{"compound": "bare hexagonal La2O3(0001)", "system": "ordered monolayer of the phosphonic acid C18H39O3P (R-PO(OH)2 → RPO3H* + H*, R = octadecyl, H* on a surface anion), 3.74 molecules per nm², 2 per cell", "method": "rev-vdW-DF2", "remark": "protons moved, so the layer isn't quite the equation's product; includes a rearrangement of the surface", "N_gauche in the tails [per cell]": 0, "average number of bonds formed with the substrate [per molecule]": 6, "average O(molecule)–La(surface) bond distance [Å]": 2.61}
{"compound": "hydroxylated rutile SnO2(110), with 4.7 terminal OH and 4.7 bridging OH per nm²", "system": "ordered monolayer of the aminosilane C12H29NSi (O-H* + R-SiMe2(NMe2) → O-SiMe2R* + HNMe2, R = octyl), areal density 2.33 nm⁻², 1-molecule supercell", "method": "rev-vdW-DF2", "remark": "sensitive to the slab's thickness", "N_gauche in the tails [per cell]": 0, "average number of bonds formed with the substrate [per molecule]": 1, "adsorbate–surface Si–O bond length [Å]": 1.69}